Computed values

ZnHgS2 (Pmn2_1) was studied in PET-OMAD-S (machine-learned potential), where its softest optical mode frequency at q = 0 (negative if unstable) equals 17.36 cm⁻¹.

Within PET-OMAD-S (machine-learned potential), GaAlAsBi (P3m1) (remark: metallic, and in good metals electrons carry most of the heat; the lattice part leaves out scattering by electrons, so may be too high) is found to have a softest optical mode frequency at q = 0 (negative if unstable) of 26.38 cm⁻¹, an isotropic average of the lattice thermal conductivity tensor at 300 K of 3.116 W/(m·K), a κ_lat ⊥ c at 300 K of 3.761 W/(m·K), a lattice contribution to the c-axis thermal conductivity at 300 K of 1.825 W/(m·K) and a Tr(κL)/3 at 300 K with zero isotopic mass variance of 3.126 W/(m·K).

Within DFT-PBEsol, CaReF6 (R-3) (ε_biax = +2% in the (11-20) plane) is found to have a softest optical mode frequency at q = 0 (negative if unstable) of 22.99 cm⁻¹.

K4SnPbSe2Te2 (Pm) was studied in DFT-r2SCAN, where its softest optical mode frequency at q = 0 (negative if unstable) equals 36.09 cm⁻¹, its mean high-frequency relative permittivity equals 5.295 and its directionally averaged long-wavelength refractive index equals 2.301.

Within DFT-PBEsol, RbAuICl (Cm) (constrained to the KAuICl lattice) is found to have a softest optical mode frequency at q = 0 (negative if unstable) of 51.79 cm⁻¹, a mean high-frequency relative permittivity of 2.752 and a directionally averaged long-wavelength refractive index of 1.659.

AgPN2 (I-42d) was studied in BLYP, where its softest optical mode frequency at q = 0 (negative if unstable) equals 90.08 cm⁻¹, its mean high-frequency relative permittivity equals 5.863, its directionally averaged long-wavelength refractive index equals 2.421 and its birefringence Δn (ne − no) equals -0.059.

kesterite Ag2ZnSiS4 ([110] axis strained by +1.6%, remaining dimensions unchanged) was studied in DFT-r2SCAN, where its softest optical mode frequency at q = 0 (negative if unstable) equals 32.38 cm⁻¹.

Within MACE-MPA-0 (machine-learned potential), Hf3ZrCN2 (I4mm) is found to have a softest optical mode frequency at q = 0 (negative if unstable) of 110.5 cm⁻¹.

Cd4SSe2Te (R3m) (ε_biax = +1% in the (10-10) plane) was studied in Stillinger-Weber (force field), where its softest optical mode frequency at q = 0 (negative if unstable) equals 44.23 cm⁻¹.

Sc2SbAsO6 (R3m) (ε_biax = -0.8% in the (10-10) plane) was studied in DFT-r2SCAN, where its softest optical mode frequency at q = 0 (negative if unstable) equals 74.35 cm⁻¹.

Within CHGNet 0.3.0 (machine-learned potential), Mo4W5 (P-3m1) (under +4.5% shear between [1-100] and [0001]) is found to have a softest optical mode frequency at q = 0 (negative if unstable) of 59.11 cm⁻¹.

Within DFT-PBEsol, NaAuBaTeSe (P2) is found to have a softest optical mode frequency at q = 0 (negative if unstable) of 35.04 cm⁻¹, a mean high-frequency relative permittivity of 6.288 and a directionally averaged long-wavelength refractive index of 2.508.

Within DFT-PBEsol, ScMnNiPt (F-43m) is found to have a softest optical mode frequency at q = 0 (negative if unstable) of 99.39 cm⁻¹.

Within DFT-PBEsol, AgAl5 (P-62m) is found to have a softest optical mode frequency at q = 0 (negative if unstable) of 86.06 cm⁻¹.

Within HSE03, In3Sn2 (P-3m1) is found to have a softest optical mode frequency at q = 0 (negative if unstable) of 39.25 cm⁻¹.

Within PBEsol+SOC, Hf3Sn (Pm-3m) (constrained to the Ti3Sn lattice) is found to have a softest optical mode frequency at q = 0 (negative if unstable) of 158.9 cm⁻¹.

Within SevenNet-0 (machine-learned potential), As2TlO4F (C2/m) (remark: doubtful: it relaxed to a cell whose proportions differ from the given one's by over 8%) is found to have a softest optical mode frequency at q = 0 (negative if unstable) of -65.26 cm⁻¹.

KLiCu2Br4 (I222) (uniaxial strain ∥ [010]: -1%) was studied in PBEsol+D3, where its softest optical mode frequency at q = 0 (negative if unstable) equals 21.04 cm⁻¹.

carbon dioxide-I was studied in rVV10, where its softest optical mode frequency at q = 0 (negative if unstable) equals 73.05 cm⁻¹.

ZnPbBi2 (I-42d) was studied in DFT-r2SCAN, where its softest optical mode frequency at q = 0 (negative if unstable) equals 23.91 cm⁻¹.

Within PET-MAD-S 1.6 (machine-learned potential), ZnInF6 (R-3) (under +3.6% shear between [0001] and [1-100]) is found to have a softest optical mode frequency at q = 0 (negative if unstable) of 122.6 cm⁻¹.

Ba2SrMg2Bi4 (C2/m) was studied in DFT-PBEsol, where its softest optical mode frequency at q = 0 (negative if unstable) equals 42.74 cm⁻¹.

Within DFT-r2SCAN, Cd4SSeTe2 (R3m) (+1% biaxial strain in the (0001) plane, other dimensions held) is found to have a softest optical mode frequency at q = 0 (negative if unstable) of 25.02 cm⁻¹.

Within rVV10, Sn2S3Te (P-3m1) is found to have a softest optical mode frequency at q = 0 (negative if unstable) of 54.33 cm⁻¹.

Within DFT-HSE06, LaAg2Al2 (I4/mmm) (at 1.5 GPa) is found to have a softest optical mode frequency at q = 0 (negative if unstable) of 62.25 cm⁻¹.

In2Al3P4Sb (R3m) was studied in DFT-r2SCAN, where its softest optical mode frequency at q = 0 (negative if unstable) equals 43.81 cm⁻¹.

Mg4PtCu (I422) was studied in DFT-HSE06, where its softest optical mode frequency at q = 0 (negative if unstable) equals 119.2 cm⁻¹.

Ag3AuSe2 (R32) was studied in DFT-r2SCAN, where its softest optical mode frequency at q = 0 (negative if unstable) equals 51.77 cm⁻¹.

ZrZnInAl (Pmmm) was studied in DFT (LDA), where its softest optical mode frequency at q = 0 (negative if unstable) equals 122.7 cm⁻¹.

In3AlSb4 (P3m1) was studied in DFT-r2SCAN, where its softest optical mode frequency at q = 0 (negative if unstable) equals 29.87 cm⁻¹, its isotropic average of the lattice thermal conductivity tensor at 300 K equals 11.36 W/(m·K), its κ_lat ⊥ c at 300 K equals 12.77 W/(m·K) and its Tr(κL)/3 at 300 K with zero isotopic mass variance equals 11.44 W/(m·K).

Within DFT-PBEsol, Pd5Ni (P4/mmm) is found to have a softest optical mode frequency at q = 0 (negative if unstable) of 77.85 cm⁻¹.

Ba2InGa3 (Cm) was studied in DFT-PBEsol, where its softest optical mode frequency at q = 0 (negative if unstable) equals 66.75 cm⁻¹, its electron-phonon mass enhancement parameter λ equals 0.202 and its electron mean free path (EMFP) at 300 K equals 13.54 nm.